First-principles data

Within ωB97X-D3(BJ), the gas-phase reaction HfI4 + Si(OH)(NH2)3 → Hf(OSi(NH2)3)I3 + HI (second reactant: a molecular model of a silanol on nitride; surface modeled: silicon nitride) (remark: the new group bends back onto the metal, which a surface may not allow) is found to have a reaction entropy ΔS_r (298 K, 1 bar) of -29.5 J/(mol K) and a zero-point energy correction to the reaction enthalpy of -8.5 kJ/mol.

An In atom (bonded to 5 O; 3.56 Å from the defect) at an O vacancy (charge 0; the missing O was bonded to 2 In and 1 Zn; nearest metals In at 1.8 Å, Zn at 2.2 Å, In at 2.5 Å, Ga at 3.3 Å and In at 3.6 Å) in underdense amorphous InGaZnO₄ of density 4.75 g/cm³ was studied in HSE06 on r²SCAN geometries (remark: such values missed their lab check, which had only other elements; a learned potential made the glass; includes a lasting rearrangement of the glass), where its C_Q(¹¹⁵In) equals 374 MHz.

Within ωB97M-V//ωB97X-D3(BJ), the gas-phase dissociative electron attachment e⁻ + TiCl2(OEt) → TiCl2 + OEt⁻ (remark: not checked against measurements) is found to have a thermochemical threshold at 0 K of 2.86 eV.

Within transition-state theory on r²SCAN-D4//PBE0-D3(BJ), the gas-phase reaction Zr(OEt)4 + HF → ZrF(OEt)3 + EtOH (remark: not checked against measurements; the saddle lies below the separated products; the reactants first form a complex; the barrier from the reactants' complex may be much higher) is found to have a lg(k′/s⁻¹) at 400 °C and 100 Pa coreactant partial pressure, pseudo-first-order of 6.6.

An In atom (bonded to 6 O; to 5 O without the defect; 3.56 Å from the defect) at an O vacancy holding one H (charge -1; as H on metal; the missing O was bonded to 2 In, 1 Ga and 1 Zn; nearest metals In at 1.5 Å, In at 1.8 Å, In at 2.6 Å, In at 2.8 Å and Ga at 3.4 Å) in amorphous In-Ga-Zn oxide (In:Ga:Zn = 2:3:1) was studied in LAK on r²SCAN geometries (remark: such values missed their lab check, which had only other elements; a learned potential made the glass; metals trap two of the electrons, and in HSE06 such forms are almost never as stable as charge +1), where its C_Q(¹¹⁵In) equals 169 MHz.

Within r²SCAN+rVV10//rev-vdW-DF2, the surface step CH₂C(C)CC(CH)CH₂* + O* → CH₂C(C)CC(CH)CH* + OH* on the (101̄5) face of ruthenium (remark: the same calculation in rev-vdW-DF2 missed its lab check) is found to have an E_TS − E_IS, with the reactants adsorbed separately as the initial state of 1.89 eV.

Within PBEsol on HSE06 geometries, interstitial Au in monoclinic HfO2 (P21/c) (charge 0, spin 1/2, about C1 symmetry, nucleus: O with 3 Hf at 2.03 to 2.16 Å, 2.71 Å from the atom with the most spin) (remark: this charge is never the stable one) is found to have a ¹⁷O Fermi contact term of -9.77 MHz, an anisotropic ¹⁷O hyperfine coupling constant b (A∥ = a + 2b) of -7.86 MHz, an electric quadrupole interaction constant eQV_zz/h of O-17 of -0.71 MHz and a Voronoi spin population of the atom of 0.057 electrons.

BBB adsorbed on the Al/Rh termination of RhAl(110) was studied in optB88-vdW//rev-vdW-DF2 (remark: the same calculation in rev-vdW-DF2 missed its lab check), where its formation energy ΔE_f with respect to gaseous BH₃ and H₂ equals -1.31 eV.

A native oxygen interstitial in m-ZrO₂ (charge -1, spin 1/2, about C1 symmetry, nucleus: Zr with 8 O at 2.08 to 2.33 Å, 2.11 Å from the atom with the most spin) was studied in r²SCAN on HSE06 geometries (remark: this charge is never the stable one), where its C_Q(⁹¹Zr) equals 24.8 MHz and its Voronoi spin population of the atom equals -0.017 electrons.

Within r²SCAN+rVV10, the reaction MoO2Cl2 → MoO2Cl* + Cl* (dissociative adsorption) on bare bixbyite In2O3(111) (1.78 nm² cell) (remark: this method missed its lab check on barriers; no saddle was found; the barrier from the intact adsorbed state is unknown) is found to have an energy barrier measured from the start of the path of 0.00 eV.

Within HSE06-D3(BJ)//r²SCAN+rVV10 with a ωB97M-V cluster correction, the etch step (*O)SiF3 + SF4(g) → *OSF3 + SiF4(g) (SF4 breaking the last Si-O back bond; once the site has reacted with 2 HF) on amorphous SiO₂ with a surface OH concentration of 4.1 × 10¹⁴ cm⁻² (at the Si that starts bonded to F at 1.56, F at 1.57, F at 1.57 and O at 1.60 Å, whose 1.60 Å bond breaks, 1.45 nm² cell) (remark: r2SCAN+rVV10 missed its lab check on barriers; one patch of a glass that a learned potential made; one site of one small amorphous model; the surface is metastable, as it has a lower form) is found to have a reaction barrier measured from the adsorbed initial state of 0.61 eV, an E(TS) − E(separated reactants) of 0.19 eV and an energy barrier for the reverse reaction, starting from an intermediate of 0.18 eV.

Within rev-vdW-DF2, SiCl3I adsorbed on Si-terminated NiSi2(111) is found to have a maximum Cl-Si bond length within the adsorbate of 2.05 Å and an intra-adsorbate Si–I bond length of 2.44 Å.

Within LC-ωPBE-D3(BJ)/SMD//B3LYP-D4, the formation of HCl and Si(OH)₄ from H₂O and SiCl(OH)₃ in aqueous solution (undissociated molecules at 1 mol/L in pure water, no explicit solvent) (remark: checked against only a few measurements) is found to have a G(products) − G(reactants) at 25 °C of -8.0 kJ/mol.

Within CCSD(T)//ωB97X-D3(BJ), the gas-phase silylation MoCp(CO)2(NO) + SiH4 → Mo(SiH3)(CO)2(NO) + CpH (remark: not checked against measurements) is found to have an enthalpy of reaction at 298 K of 280.6 kJ/mol.

Within DD-r²SCAN, iridium substituting for gallium in wurtzite GaN (net spin 1 μB at charge +1 and 2 μB at charge 0) (remark: such values missed their lab check) is found to have an emission linewidth at 0 K for electron capture by the +1 charge state of 0.36 eV and a FWHM at 0 K of the luminescence from hole capture by a centre of charge 0 of 0.37 eV.

an isolated pair of neutral Ar and Bi atoms (lowest electronic state found, relative to the separate atoms) was studied in scalar-relativistic r²SCAN (remark: not checked against measurements), where its E_int at R = 0.7 Å equals 729.7 eV, its E_int at R = 0.8 Å equals 450.4 eV and its E_int at R = 0.9 Å equals 290.3 eV.

Within RPBE, tungsten-vacancy-assisted migration of tungsten-site germanium in α-W (path: the lowest for long-range travel) (remark: the same calculation in PBEsol missed its lab check) is found to have a migration volume ΔV_m = ∂E_m/∂P of 0.4 Å³, a biaxial strain sensitivity of the activation energy for migration, (110) plane, tension positive, signed minimum over orientations of -73 meV/%, a rate of change of the diffusion barrier with equibiaxial tensile strain in the (110) plane, highest value over orientations of 45 meV/%, a minimum strain derivative of the migration barrier over orientations, uniaxial stress along [100] (tensile strain positive) of -12 meV/% and a max. dE_m/dε over orientations (uniaxial stress ∥ [100], tensile ε > 0) of 2 meV/%.

Within HSE06, a Si dangling bond (backed by three Si, a centre of the Pb family) near the interface of SiO₂/Si₀.₇₅Ge₀.₂₅(110) strained to Si (0.9 Å into the Si0.75Ge0.25 from interface 1, total charge 0, reaction: Si• + H2 → Si-H + H) (remark: one path at one site in one model; the released atom ends up bonded, not free; the products have a lower arrangement; this method missed its lab check) is found to have a ΔE_FS vs. DB⁰ + H₂(g) of 0.45 eV.

the process In(O₂CH)₃(g) + e⁻ → In(O₂CH)₂(g) + O₂CH⁺(g, rearranged) + 2e⁻ was studied in r²SCAN-D4//ωB97X-D3(BJ) (remark: not checked against measurements), where its thermochemical threshold at 0 K equals 11.64 eV.

Within r2SCAN, platinum at an interstitial site in ordered Hf₀.₅Zr₀.₅O₂ (No. 7) (an ordered alloy, in the lowest form on its migration path) (remark: a rival form or path lies close; not checked against measurements) is found to have an algebraically smallest eigenvalue of P_ij, the elastic dipole tensor, in the 0 charge state (positive if the crystal expands) of 23.2 eV, an intermediate principal elastic dipole component, charge 0 (sign convention: positive = expansive) of 30.2 eV and a highest principal component of the elastic dipole tensor, P_max (charge state 0, positive for expansion of the host) of 35.7 eV.

Within a collision-limit estimate on ωB97M(2)//PBE0-D3(BJ), the gas-phase reaction Y(triaz)3 → Y(triaz)2 + triaz (triaz: 1,3-diisopropyltriazenido) (remark: not checked against measurements; the functionals disagree widely) is found to have a log₁₀ of the upper-bound high-pressure-limit rate coefficient in s⁻¹ at 200 °C of -32.3, a log₁₀ of the upper-bound high-pressure-limit rate coefficient in s⁻¹ at 300 °C of -22.5 and a log₁₀ of the upper-bound high-pressure-limit rate coefficient in s⁻¹ at 400 °C of -15.6.

an O vacancy near the interface of HfO2/SiO2 on Si0.75Ge0.25(001) strained to Si (0.7 Å into the amorphous SiO2 from interface 1, the upper (001) face of Si0.75Ge0.25 against SiO2, total charge 0, reaction: Si-Si + H2 → Si-H + H-Si) was studied in r2SCAN (remark: one path at one site in one model; the reactants have a lower arrangement; not checked against measurements), where its relative energy of the initial state (zero: separated neutral site and H₂ gas molecule) equals 0.48 eV.

Within ωB97M-V//ωB97X-D3(BJ), gaseous MgBr⁻ (anion of: magnesium monobromide) is found to have a ground-state spin multiplicity (2S + 1) of 1.

the gas-phase reaction Al(NMe2)2 → Al(NMe2) + NMe2 was studied in ωB97M-V//PBE0-D3(BJ) (remark: not checked against measurements), where its reaction enthalpy for bond cleavage at 298 K equals 178.1 kJ/mol, its Δ_rG (298 K, 1 bar) equals 127 kJ/mol, its Δ_rG (500 K, 1 bar) equals 92 kJ/mol and its Δ_rG (700 K, 1 bar) equals 57 kJ/mol.

Phosphorus at an interstitial site in RhSi (No. 62) was studied in r2SCAN (remark: a host atom left its site as it relaxed; may depend on the cell's size), where its point-defect relaxation volume from a 192-site supercell calculation equals 14.9 Å³, its shortest defect–Rh distance equals 2.32 Å and its Bader charge of the P defect atom equals -0.13 e.

An F atom (bonded to 2 Ti of the surface) of reacted F2 (split into 2 × F (on Ti)) on pristine (101) facet of anatase TiO₂ (coverage 0.86 per nm²) was studied in r²SCAN ΔSCF on r²SCAN+rVV10 geometries (remark: not checked against measurements; other products may be lower), where its chemical shift ΔE_b of the fluorine 1s binding energy relative to fluorine bonded to fluorine in F₂ vapour equals -6.50 eV, its F 1s core-level shift in the initial-state approximation (referenced to F bonded to F in gas-phase F₂) equals -3.08 eV and its final-state contribution ΔE_final to the F 1s BE shift from F bonded to a neighboring F in gaseous F₂ equals -3.42 eV.

SiCl(CH₃)₃_ads on copper (111) was studied in detailed balance with unit sticking on optB88-vdW//rev-vdW-DF2 (remark: the same calculation in rev-vdW-DF2 missed its lab check on binding energies), where its base-10 logarithm of the desorption rate constant in s⁻¹ at 200 °C equals 10.2, its base-10 logarithm of the desorption rate constant in s⁻¹ at 300 °C equals 11.1 and its base-10 logarithm of the desorption rate constant in s⁻¹ at 400 °C equals 11.7.

Within CCSD(T)//ωB97X-D3(BJ), the gas-phase dissociative electron attachment e⁻ + Me2SO → CH3SO⁻ + CH3 (parent molecule: dimethyl sulfoxide) (remark: not checked against measurements) is found to have a thermochemical threshold at 0 K of 1.21 eV.

Within optB88-vdW//r²SCAN+rVV10, an inhibitor layer of HCOOH (bound by HCOOH → CHO2* + ½ H2) on bare TiN(100) (1.78 nm² cell) (remark: r2SCAN+rVV10 missed its lab check on layers' densities and losses; its electronic state is in doubt) is found to have a ΔE_rxn per added molecule, 0 → 0.6 nm⁻² of -2.39 eV, a ΔE_rxn per added molecule, 0.6 → 1.1 nm⁻² of -2.39 eV, a ΔE_rxn per added molecule, 1.1 → 1.7 nm⁻² of -2.41 eV, a ΔE_rxn per added molecule, 1.7 → 2.2 nm⁻² of -2.38 eV, a ΔE_rxn per added molecule, 2.2 → 3.4 nm⁻² of -2.38 eV and a ΔE_rxn per added molecule, 3.4 → 3.9 nm⁻² of -2.35 eV.

Within HSE06, wurtzite-type GaN with indium substituted on 33.3% of the cation sites (stress-free, one quasi-random Ga32In16N48 cell, single domain) (remark: the same calculation in r2SCAN+rVV10 missed its lab check) is found to have a piezoelectric charge constant d33 of 4.0 pm/V, a piezoelectric charge constant d31 of -2.0 pm/V, a piezoelectric charge constant d15 of -4.1 pm/V and a film piezoelectric modulus d33,f under substrate clamping, along c of 2.79 pm/V.

Within ωB97M-V//ωB97X-D3(BJ), the gas-phase reaction NbI₂⁻ → NbI⁻ + I (remark: not checked against measurements; a ground state's spin is unsure) is found to have a ΔE_diss(0 K) of 4.15 eV.

The complex formed by substitutional nitrogen and oxygen at an interstitial site in α-Ge (at the measured lattice, charge -1) was studied in r2SCAN (remark: such values missed their lab check; one k-point can split like atoms by about 0.3 eV), where its initial-state Ge 2p core-level binding energy shift relative to the pristine crystal for an atom 4.4 Å from the defect center equals -0.32 eV, its initial-state Ge 2p core-level binding energy shift relative to the pristine crystal for an atom 4.6 Å from the defect center equals -0.45 eV, its initial-state Ge 2p core-level binding-energy shift relative to the perfect crystal (single atom 5.0 Å from the defect center, lower value of the 2 inequivalent sites at that distance) equals -0.48 eV and its Ge 2p BE shift vs. defect-free bulk in the initial-state approximation (single atom 5.0 Å from the defect centre, higher-valued of 2 environments at this distance) equals -0.13 eV.